First-principles data

## MgO, Ti$_{Mg}$-Sc$_{Mg}$, charge +1, spin 1, about C2v symmetry, nucleus: Sc with 6 O at 2.10 to 2.13 Å, part of the defect, 2.88 Å from the atom with the most spin
HSE06 results
remark: transition-metal guests' couplings missed their lab check
⁴⁵Sc HFC principal component A$_{ii}$ (smallest by absolute value): -4.82 MHz
⁴⁵Sc A-tensor principal component of intermediate magnitude: -9.47 MHz
scandium-45 principal hyperfine parameter of greatest magnitude: -15.6 MHz
core-polarisation contribution to A$_{iso}$(⁴⁵Sc): -10.0 MHz

## 4H-CSi, F$_{i}$-Sc$_{Si}$, 4H polytype, charge -1, spin 1/2, on the quasi-cubic site of Si, about C1 symmetry, nucleus: Sc with 1 F at 2.11 Å and 4 C at 2.11 to 2.26 Å, part of the defect, 2.26 Å from the atom with the most spin
HSE06 results
remark: transition-metal guests' couplings missed their lab check; this charge is never the stable one
⁴⁵Sc HFC principal component A$_{ii}$ (smallest by absolute value): 21.6 MHz
⁴⁵Sc A-tensor principal component of intermediate magnitude: 26.5 MHz
scandium-45 principal hyperfine parameter of greatest magnitude: 108 MHz
core-polarisation contribution to A$_{iso}$(⁴⁵Sc): -12.9 MHz

## tetragonal O$_3$SrTi, Sc$_{Ti}$-Na$_{Sr}$, charge -1, spin 1/2, about C1 symmetry, nucleus: Sc with 6 O at 2.03 to 2.09 Å, part of the defect, 4.32 Å from the atom with the most spin
HSE06 results
remark: transition-metal guests' couplings missed their lab check; this charge is never the stable one; some of the distortion may be the host's own
⁴⁵Sc HFC principal component A$_{ii}$ (smallest by absolute value): 0.94 MHz
⁴⁵Sc A-tensor principal component of intermediate magnitude: 0.97 MHz
scandium-45 principal hyperfine parameter of greatest magnitude: 4.88 MHz
core-polarisation contribution to A$_{iso}$(⁴⁵Sc): 0.11 MHz